{"compound": "FeGa₅", "space_group": "#140", "system": "Al_Fe defect, substitution level 1/8", "method": "PBEsol+DMFT", "largest screened d-shell local moment in the paramagnetic phase [Bohr magnetons]": 0.746, "largest instantaneous d-shell magnetic moment [Bohr magnetons]": 1.830}
{"compound": "K₃TaNb₂O₉", "space_group": "#6", "system": "neutral V_Nb defect (site 1 of 2), 30-atom simulation cell, with respect to the elemental phases", "method": "DFT (LDA)", "remark": "doubtful: it includes the strain energy of another functional's geometry", "E_form [eV]": 18.04}
{"compound": "MgTl₂SiTe₂Se₂", "space_group": "#5", "method": "DFT-PBEsol", "vL (polycrystal) [km s⁻¹]": 2.606, "polycrystalline transverse sound velocity [km s⁻¹]": 1.434, "Debye temperature ΘD from the average sound velocity [K]": 156.5}
{"compound": "Sr₂NiGe₂", "space_group": "#12", "method": "DFT-r2SCAN", "density of states within about 0.4 eV of the Fermi energy [states/eV per atom]": 0.580}
{"compound": "Y₆As₃TeS₂", "space_group": "#12", "system": "neutral V_As defect (site 2 of 2), 36 atoms/cell", "method": "DFT-PBEsol", "remark": "doubtful: it relaxed to a cell whose proportions differ from the given one's by over 8%", "density of states within about 0.4 eV of the Fermi energy [states/eV per atom]": 0.364}
{"compound": "monoclinic distrontium silicate", "system": "Rh_Sr defect (17-fold site), substitution level 1/8", "method": "BLYP", "total magnetization of the cell [Bohr magnetons]": 3, "largest local magnetic moment (spin contribution) [Bohr magnetons]": 2.226}
{"compound": "La₂Rh₃CuAl₄", "space_group": "#115", "system": "Mn_Rh defect (4-fold site), substitution level 1/12", "method": "DFT-HSE06", "density of states within about 0.4 eV of the Fermi energy [states/eV per atom]": 0.571, "spin polarisation near the Fermi level [%]": 2.63, "total magnetization of the cell [Bohr magnetons]": 3.65, "largest local magnetic moment (spin contribution) [Bohr magnetons]": 4.313}
{"compound": "Pd₂Ni", "system": "(001) thin film, approximately 12 Å thick, {110} in cubic notation, with copper replacing the outermost palladium", "method": "DFT-r2SCAN", "density of states within about 0.2 eV of the Fermi energy [states/eV per atom]": 0.833, "spin polarisation near the Fermi level [%]": -65.04, "largest local magnetic moment (spin contribution) [Bohr magnetons]": 0.965}
{"compound": "LaY₂Fe₉", "space_group": "#166", "system": "neutral Fe_Y defect, 36-atom simulation cell, with respect to the elemental phases", "method": "SCAN+rVV10", "remark": "doubtful: it includes the strain energy of another functional's geometry", "E_form [eV]": 0.24}
{"compound": "BaAgTeF", "space_group": "#129", "method": "DFT-HSE06", "calculated largest energy gap near the Fermi level [eV]": 2.438, "calculated HOMO-LUMO energy gap ΔEHL [eV]": 2.438}
{"compound": "Sc₂BiTe", "space_group": "#160", "system": "neutral V_Te defect, 28 atoms/cell", "method": "DFT-r2SCAN", "average outward breathing displacement of the defect's nearest neighbours [Å]": 0.141, "greatest distance moved by any host atom [Å]": 0.387}
{"compound": "AcLaTl₂TeSe₃", "space_group": "#6", "method": "SevenNet-l3i5 (machine-learned potential)", "mean atomic volume [Å^3/atom]": 35.8}
{"compound": "GdCoSi₃", "space_group": "#42", "method": "PET-OMat-S (machine-learned potential)", "K0 [GPa]": 118}
{"compound": "TaVGe(010) surface", "space_group": "#62", "system": "film thickness 3.4 Å", "method": "DFT-r2SCAN", "density of states within about 0.2 eV of the Fermi energy [states/eV per atom]": 0.804}
{"compound": "AgCd2AlO4", "space_group": "I-42m", "system": "(100) surface, 12.6 Å film", "method": "r2SCAN+rVV10", "ionization potential (IP) [eV]": 6.67}
{"compound": "BiSbSeTe₂", "space_group": "#166", "system": "nanosheet, 2 layers thick", "method": "rVV10", "cleavage energy Ecl [J/m2]": 0.42}
{"compound": "MgMnAu2", "space_group": "Fm-3m", "method": "PBEsol+DMFT", "largest screened d-shell local moment in the paramagnetic phase [Bohr magnetons]": 3.756, "largest instantaneous d-shell magnetic moment [Bohr magnetons]": 3.840}
{"compound": "Zn3SSeTe", "space_group": "Pm", "system": "neutral Se vacancy (site 1 of 2), 24-atom cell", "method": "r2SCAN+rVV10+SOC", "calculated largest energy gap near the Fermi level [eV]": 0.942, "calculated HOMO-LUMO energy gap ΔEHL [eV]": 0.942}
{"compound": "Mg12AuIn3", "space_group": "P4/mmm", "system": "neutral Mg vacancy (site 2 of 5), 32-atom cell, from the pure elements", "method": "DFT-PBEsol", "E_form [eV]": 0.79}
{"compound": "Mg2Ge2PSb3", "space_group": "C2", "method": "DFT-HSE06", "formation enthalpy [eV per atom]": -0.18}
{"compound": "InGa₂Al₄N₇", "space_group": "#160", "system": "C_N defect (site 5 of 7), substitution level 1/21", "method": "DD-PBE0", "calculated HOMO-LUMO energy gap ΔEHL [eV]": 0.000}
{"compound": "hexagonal InGaO₃", "system": "Fe_In defect, substitution level 1/6", "method": "vdW-DF2", "total magnetization of the cell [Bohr magnetons]": 1.001, "largest local magnetic moment (spin contribution) [Bohr magnetons]": 1.038}
{"compound": "Ir₂InO₆", "space_group": "#162", "method": "DFT-PBEsol", "remark": "doubtful", "mean atomic volume [Å^3/atom]": 11.6}
{"compound": "LiSnAs(101̄1) surface", "space_group": "#166", "system": "film thickness 3.6 Å", "method": "DFT (LDA)", "work function [eV]": 3.83}
{"compound": "TiSn₃S₆Se₂", "space_group": "#5", "system": "I_Se defect, substitution level 1/4", "method": "SCAN+rVV10", "calculated largest energy gap near the Fermi level [eV]": 0.592, "calculated HOMO-LUMO energy gap ΔEHL [eV]": 0.000}
{"compound": "PdCuAl2", "space_group": "Fm-3m", "system": "(110) surface, 6.4 Å film", "method": "DFT-HSE06", "remark": "doubtful", "work function [eV]": 4.75}
{"compound": "RhCo", "space_group": "I41/amd", "method": "DFT-HSE06", "density of states within about 0.2 eV of the Fermi energy [states/eV per atom]": 0.521, "spin polarisation near the Fermi level [%]": -56.55, "largest local magnetic moment (spin contribution) [Bohr magnetons]": 2.266}
{"compound": "Zn₂GeSiN₄", "space_group": "#6", "system": "neutral V_Zn defect (4-fold site), 32-atom simulation cell, with respect to the elemental phases", "method": "optB88-vdW", "remark": "doubtful: it includes the strain energy of another functional's geometry", "E_form [eV]": 4.00}
{"compound": "In₂ScAg₂Pd", "space_group": "#139", "method": "DFT-PBEsol", "mean atomic volume [Å^3/atom]": 18.7}
{"compound": "Ag₃TiF₇", "space_group": "#160", "system": "Sb_Ti defect, substitution level 1/4", "method": "DFT-r2SCAN", "calculated largest energy gap near the Fermi level [eV]": 1.347, "calculated HOMO-LUMO energy gap ΔEHL [eV]": 0.000}
{"compound": "YRuCo₂Ga₄(101̄0) surface", "space_group": "#166", "system": "film thickness 4.7 Å", "method": "DFT-PBEsol", "γ_surf [J/m2]": 1.70}
{"compound": "WSTe", "space_group": "#187", "system": "neutral S_W defect (next to 6 S), 24-atom simulation cell, with respect to the elemental phases", "method": "SevenNet-0+D3(BJ) (machine-learned potential)", "E_form [eV]": 3.80}